Computed values

## Ti5Pb3 in Cmmm
PET-OMat-S (machine-learned potential) results
min. optical phonon freq. at Γ (imag. as negative): 15.06 cm-1

## La3CuSnS7 in P63
HSE06 results
unit cell dimension a: 10.34 Å
lattice parameter c: 6.086 Å
calculated density: 4.857 g/cm3
mean NN distance: 2.461 Å
measured: a = 10.27 Å (hexagonal), density = 4.922 g/cm³ (hexagonal, calculated from X-ray cell)

## TiW3S7Se in P3m1
rev-vdW-DF2 results
average volume per atom: 18 Å3/atom

## InAlPAs in P3m1, uniaxial strain ε = -1.5% along [1-100]
r2SCAN results
electron effective mass: 0.37 m0